First-principles data

GGA-PBEsol predicts that Cs<sub>2</sub>PdH<sub>4</sub> (P4<sub>2</sub>/mnm) has a bulk modulus K of 13 GPa.
r²SCAN predicts that Be3ZnTe4 (P-43m) has a bulk modulus K of 58 GPa.
PET-OMat-S (machine-learned potential) gives monoclinic Cd2Zn2Mg4TeSSe6 (Cm) a bulk modulus K of 46 GPa.
MACE-MPA-0 (machine-learned potential) gives In<sub>5</sub>AsP<sub>3</sub>Sb (P1) a bulk modulus K of 58 GPa.